First-principles data

orthorhombic SrCu<sub>2</sub>Al<sub>3</sub> (110) surface in Cmcm, no. 63
functional: the study of adsorption in HSE06+D4 (starting from r2SCAN's structures)
energy change on sulfur adsorption using the HSE06 hybrid functional with Grimme's D4 dispersion: -2.26 eV

L12 VRh<sub>3</sub> (221) surface
functional: r²SCAN
γ<sub>surf</sub>: 2.7 J/m2

Y3Ni6Pb5 in Immm
functional: HSE06
calculated electronic band gap: 0.0 eV

Hf11N12 in P-1
functional: PBEsol
B<sub>0</sub>: 265 GPa